* orthorhombic HgGa (space group Aem2, no. 39), on the lattice of InGa: r²SCAN (remark: doubtful) density of states within about 0.2 eV of the Fermi level 0.406 states/eV per atom